When trigonal Li2SiF6 (space group P312) is calculated with r2SCANh, the enthalpy of formation is -3.40 eV atom⁻¹. In experiments on Li2SiF6 (P321), the formation enthalpy is -704.4 kcal/mol (298 K).